Formula; Case; Method; Remark; Result
hydroxylated α-Al2O3(0001), with 15.3 bridging OH per nm²; reaction O-H* + HfCl4 → O-HfCl3* + HCl (first ligand exchange), 1.37 nm² cell; HSE06-D3(BJ)//r²SCAN+rVV10; not checked against measurements; "reactant adsorption energy (negative if bound) -2.94 eV; reaction energy from separated reactants to separated products, best site found -2.15 eV"
otherwise H-saturated Si(001)(2×1); reaction SnH4(g) → SnH3* + H* (dissociative adsorption) at neighbouring atoms of two dimers in one row (bare Si and bare Si), 2.36 nm² supercell; rev-vdW-DF2//r²SCAN+rVV10; not checked against measurements; "reactant adsorption energy (negative if bound) -0.58 eV; reaction energy from separated reactants to product -2.75 eV"
β-Si3N4(0001) surface with 6.0 OH groups and 6.0 NH groups per nm²; "etch step (*N)2SiF2 + H2O(g) → (*N)SiF2(OH) + *NH (H2O breaking the Si-N back bond; once the site has reacted with 1 HF; the site also has a dative bond to *NH2), cell area 1.50 nm²"; r²SCAN+rVV10; "not checked against measurements; the surface is metastable, as it has a lower form"; "E_ads of the reactant (negative if bound) -0.85 eV; product energy relative to the separated reactants -0.11 eV"
clean Si(001)-2x1, one subsurface Sb just under the site; reaction SiH2Cl2(g) → SiHCl2* + H* (dissociative adsorption) at the two atoms of one dimer (bare Si and bare Si), 2.36 nm² supercell; RPBE//r²SCAN+rVV10; not checked against measurements; "reactant adsorption energy (negative if bound) 0.17 eV; reaction energy from separated reactants to product -1.42 eV"
alpha-cristobalite SiO2 (101) surface, single silanol coverage 4.9 /nm²; "reaction O-Hf(C5H5)2Cl* + H2O → O-Hf(C5H5)2(OH)* + HCl (co-reactant's ligand exchange; following O-H* + HfCp2Cl2 → O-Hf(C5H5)2Cl* + HCl; the grafted Hf is bonded to one O of the surface), 1.63 nm² supercell"; HSE06-D3(BJ)//r²SCAN+rVV10; not checked against measurements; "reactant adsorption energy (negative if bound) -0.71 eV; reaction energy ΔE, separated reactants → separated products 0.62 eV; energy change from separated reactants to products still adsorbed on the surface 0.43 eV; desorption energy E_des (gaseous product) 0.19 eV"
ZnF2(110) surface; ligand transfer F* + TiCl4 → Cl* + TiFCl3, which hands Cl to a top Zn atom (originally bonded to 5 F), 1.65 nm² supercell; HSE06-D3(BJ)//r²SCAN+rVV10; not checked against measurements; "reactant adsorption energy before reaction (negative means binding) -1.44 eV; overall reaction energy, separated reactants to separated products -0.40 eV; reaction energy with products still adsorbed, relative to the separated reactants -0.70 eV; desorption energy of the product molecule 0.30 eV"
dimerized Si0.5Ge0.5(100)-(2×1) with all dimer atoms singly capped by hydrogen; etch step (*Ge)2(*GeH)SiF + HF(g) → (*Ge)(*GeH)SiF2 + *GeH (HF breaking the Si-Ge back bond), at the Si atom initially bonded to one F (1.61 Å) and three Ge (2.38, 2.39, 2.45 Å), 2.39 Å bond cleaved, 1.22 nm² surface cell; HSE06-D3(BJ)//r²SCAN+rVV10 with a ωB97M-V cluster correction; "not checked against measurements; one random arrangement of the alloy"; "E_ads of the reactant (negative if bound) -0.34 eV; product energy relative to the separated reactants -0.80 eV"
4H-SiC(0001), with one OH on each top Si atom; reaction O-H* + SiMe3(NMe2) → O-SiMe3* + HNMe2 (first ligand exchange), 0.98 nm² cell; r²SCAN+rVV10; "not checked against measurements; on the hexagonally stacked one of this polytype's two terraces"; "reactant adsorption energy (negative if bound) -0.61 eV; reaction energy ΔE, separated reactants → separated products -0.45 eV; energy change from separated reactants to products still adsorbed on the surface -1.08 eV; desorption energy E_des (gaseous product) 0.63 eV"
amorphous InGaZnO4 with 6.9 OH/nm²; "reaction O-TiCl3* + H2O → O-TiCl2(OH)* + HCl (co-reactant's ligand exchange; following O-H* + TiCl4 → O-TiCl3* + HCl; the grafted Ti is bonded to one O and one OH of the surface), 1.16 nm² supercell"; RPBE//r²SCAN+rVV10; "not checked against measurements; one patch of a glass that a learned potential made"; "reactant adsorption energy (negative if bound) 0.01 eV; reaction energy ΔE, separated reactants → separated products 0.07 eV; energy change from separated reactants to products still adsorbed on the surface 0.17 eV; desorption energy E_des (gaseous product) -0.10 eV"
clean GaAs(001)-c(4×4)β; reaction PH3(g) → PH2* + H* (dissociative adsorption) at the two atoms of one dimer (bare As and bare As), the dimer is the middle one of its block, 1.28 nm² cell; r²SCAN+rVV10; not checked against measurements; reactant adsorption energy (negative if bound) -0.27 eV
bare monoclinic HfO2(001); etch step CH3Cl(g) → CH3 (on 1 O) + Cl (on 2 Hf) (CH3Cl breaking its C-Cl bond), 1.06 nm² cell; HSE06-D3(BJ)//r²SCAN+rVV10; "not checked against measurements; the surface is metastable, as it has a lower form"; "reactant adsorption energy before reaction (negative means binding) -0.90 eV; reaction energy relative to the separated reactants -2.15 eV"
α-AlF3(01-12) with one extra AlF3 formula unit; ligand transfer F* + NbCl5 → Cl* + NbFCl4, which hands Cl to the added Al atom (originally bonded to 5 F), 1.92 nm² supercell; rev-vdW-DF2//r²SCAN+rVV10; not checked against measurements; "reactant adsorption energy before reaction (negative means binding) -1.46 eV; overall reaction energy, separated reactants to separated products 0.10 eV; reaction energy with products still adsorbed, relative to the separated reactants -1.24 eV; desorption energy of the product molecule 1.33 eV"
dimerized Ge(100)-(2×1) with one terminal Ge-Cl bond per dimer atom; etch step (*Ge)2(*GeCl)GeCl + MeOH(g) → (*Ge)2(*GeCl)Ge(OCH3) + HCl(g) (MeOH replacing Cl), cell area 1.28 nm²; HSE06-D3(BJ)//r²SCAN+rVV10 with a CCSD(T) cluster correction; not checked against measurements; "E_ads of the reactant (negative if bound) -0.30 eV; overall reaction energy (isolated reactants to isolated products) 0.41 eV; relative energy of the adsorbed product state (separated reactants = 0) 0.18 eV; desorption energy E_des of the volatile product 0.23 eV"
bare Si(001)-2×1 surface with one P atom occupying the closest equivalent top-layer position that has no bond to the site; reaction PH3(g) → PH2* + H* (dissociative adsorption) at the two atoms of one dimer (bare Si and bare Si), 2.36 nm² supercell; RPBE//r²SCAN+rVV10; "not checked against measurements; the adsorbed state is at another site"; reactant adsorption energy (negative if bound) -0.73 eV
fluorinated wz-ZnO(10-10), 11.9 F nm⁻²; ligand transfer F* + BBr3 → Br* + BFBr2, which hands Br to a top Zn atom (originally bonded to 4 F and 1 O), 1.34 nm² supercell; r²SCAN+rVV10; "not checked against measurements; the surface is metastable, as it has a lower form"; "reactant adsorption energy before reaction (negative means binding) -1.30 eV; overall reaction energy, separated reactants to separated products -1.40 eV; reaction energy with products still adsorbed, relative to the separated reactants -2.53 eV; desorption energy of the product molecule 1.13 eV"
GaN(0001), with three Cl for every four top Ga atoms; etch step *GaCl2 + HF(g) → *GaCl2-F + H (on 1 N) (HF splitting its H-F bond), 1.05 nm² supercell; r²SCAN+rVV10; "not checked against measurements; the polar slab has an unscreened field"; reactant adsorption energy before reaction (negative means binding) -0.52 eV